Simulation summary

We ran rev-vdW-DF2 on the conversion of adsorbed CH₃CH(CH₃)OH to adsorbed CH₃CH(CH₂)OH plus adsorbed hydrogen on Ru(0001) covered beforehand by 0.6 p-cymene per nm² (1.59 nm² cell, cymene: p-cymene) (remark: this method missed its lab check on clean surfaces' barriers) and found that its forward barrier E_a,fwd, referenced to the adsorbed reactant is 0.69 eV.
We ran r2SCAN+rVV10//rev-vdW-DF2 on the reaction Ir(hfac)(CO)2* → Ir(CF3C(O)CC(CF3)O)(CO)2* + H* on Ir(111) precovered with 4.3 C2H5 per nm² (1.61 nm² cell, hfac: hexafluoroacetylacetonate) (remark: the same calculation in rev-vdW-DF2 missed its lab check on clean surfaces' barriers; the barrier may be too high, as the path starts above the reactants' lowest state) and found that its forward barrier E_a,fwd, referenced to the adsorbed reactant is 1.43 eV and its change in transition-state energy from the clean surface, with both energies relative to the gas is 1.54 eV.
When the formation of 2 NH₂* from N₂H₄* on Mo(110) at a precoverage of 3.6 PF₃ nm⁻² (1.12 nm² cell) is calculated with RPBE//rev-vdW-DF2, the forward barrier E_a,fwd, referenced to the adsorbed reactant is 0.39 eV, the activation energy of the reverse reaction from the separately adsorbed products is 2.97 eV and the change in transition-state energy from the clean surface, with both energies relative to the gas is -0.32 eV.
When the reaction Rh(EtCp)(cod)* → Rh(EtCp)* + cod* on Rh(111) precovered with 5.7 NH per nm² (1.57 nm² cell, cod: 1,5-cyclooctadiene) is calculated with rev-vdW-DF2 (remark: this method missed its lab check on clean surfaces' barriers; the barrier may be too high, as the path starts above the reactants' lowest state; DFT didn't follow the whole path), the forward barrier E_a,fwd, referenced to the adsorbed reactant is 2.66 eV and the E_TS − E(gas-phase reactant) is 1.66 eV.
We ran optB88-vdW//rev-vdW-DF2 on the reaction PF3* → PF2* + F* on Co/Si-terminated CoSi2(110) (remark: the same calculation in rev-vdW-DF2 missed its lab check) and found that its forward barrier E_a,fwd, referenced to the adsorbed reactant is 0.89 eV and its E_TS − E(gas-phase reactant) is -0.58 eV.
When CH₃CNCH₃(ads) → CH₃CNCH₂(ads) + H(ads) on Al/Cu-terminated θ-CuAl₂(101) is calculated with r2SCAN+rVV10//rev-vdW-DF2 (remark: the same calculation in rev-vdW-DF2 missed its lab check), the forward barrier E_a,fwd, referenced to the adsorbed reactant is 1.13 eV.
We ran RPBE//rev-vdW-DF2 on the surface reaction AlH₂(CH₃)_ads → AlH(CH₃)_ads + H_ads on RuAl(110), Al/Ru termination (remark: a bond is so stretched that an adsorbate may be little more than its pieces; the top lies below the separated reactants or products) and found that its forward barrier E_a,fwd, referenced to the adsorbed reactant is 0.03 eV.
We ran rev-vdW-DF2 on the reaction TiCl4* → TiCl3* + Cl* on Si-terminated C54-TiSi2(111) precovered with 8.8 CH3 per nm² (1.36 nm² cell) (remark: this method missed its lab check on clean surfaces' barriers; the surface itself rearranges; an adsorbed state may be short-lived; may include a further rebuilding of the surface) and found that its forward barrier E_a,fwd, referenced to the adsorbed reactant is 1.65 eV.